DFT results

According to r²SCAN, P2S4Se2Ti [Fdd2, #43] has a net moment of 0.00 μB/atom.
At the r²SCAN level, Al3BaGe [I4mm, #107] shows a net moment of 0.00 μB/atom.
According to an independent-particle absorption spectrum (r²SCAN, shifted to HSE06's gap), calcite-type AlBO3 [R-3c] (remark: by direct transitions alone, 0.59 eV above the indirect gap) has a photon energy at which absorption reaches 1 per μm of 8.54 eV.
According to PBEsol, harmonic, ScSe2Tl [R-3m, #166] has a lowest optical phonon at Γ (negative if imaginary) by PBEsol of 49 cm⁻¹, a highest phonon at Γ without the LO shift by PBEsol of 264 cm⁻¹, a lowest phonon among the waves that double the cell (negative if imaginary) by PBEsol of 33 cm⁻¹, a most imaginary phonon (negative, or 0 if there is none) by PBEsol of 0 cm⁻¹, a top of the phonon spectrum by PBEsol of 285 cm⁻¹ and a mean phonon frequency by PBEsol of 121 cm⁻¹.
According to HSE06, AuNa3O [Pm-3m, #221] has a computed band gap of 1.81 eV.
At the r²SCAN level, elpasolite Cs2F6GaK shows a net moment of 0.00 μB/atom.
At the a calculation of effective masses (r²SCAN on HSE06+D3's structure, without spin-orbit coupling) level, HgI5La [Cm, #8] shows a distance from the holes' edge to the other spin's of 0.00 eV.
At the r²SCAN+rVV10 level, AlF6K3 [P21/c, #14] (no spin) shows a volume of 15.1 Å³/atom.
According to r²SCAN, ReZn [P63/mmc, #194] has an energy of formation of 0.10 eV/atom.
According to r²SCAN, CaMgZn2Si2 [P-6m2] has a phonon-limited resistivity at 300 K of 58.7 μΩ cm.
At the r²SCAN level, Nb3Ti [Cmcm, #63] shows an energy of formation of 0.02 eV/atom.
According to Boltzmann equation in PET-MAD (on a structure that the potential relaxed and DFT didn't), CCdN2 [R-3m, #166] (temperature: 300) has a mean lattice thermal conductivity at 300 K by the Boltzmann equation in a learned potential of 5.90 W/(m K), a lattice thermal conductivity in its best direction at 300 K by the Boltzmann equation in a learned potential of 7.20 W/(m K), a lattice thermal conductivity in its worst direction at 300 K by the Boltzmann equation in a learned potential of 5.20 W/(m K), a ratio of the best direction's lattice thermal conductivity to the worst's at 300 K by the Boltzmann equation in a learned potential of 1.39, a mean lattice thermal conductivity with one isotope of each element at 300 K by the Boltzmann equation in a learned potential of 5.90 W/(m K) and a mean width of the phonons, as a share of their frequency, at 300 K by the Boltzmann equation in a learned potential of 4.5 %.
In the lab, Cl4Zr (P2/c) shows a density of 2.8 g/cm³ (298 K). According to HSE06+D3, Cl4Zr [P2/c, #13] has a computed least direct gap of 4.88 eV, a density of 2.88 g/cm³ and an energy above competing phases of -406 meV/atom.
At the PBEsol level, Ho2O6TiZn [P21/m, #11] shows an energy of formation of -3.10 eV/atom.
At the r²SCAN level, LiMgZn3P3 [Cm] shows an energy of formation of -0.52 eV/atom.
At the PBE0 level, AgMoNbO6 [P21, #4] shows a computed least direct gap of 4.60 eV and a density of 5.61 g/cm³.